Computed values

Task: estimate the r2SCAN result for palladium platinum germanide (Pd6PtGe4) in P3m1 (on the lattice of Ni6PtGe4).
Answer: mean density of states in a window of roughly ±0.4 eV centred on EF 0.327 states/eV per atom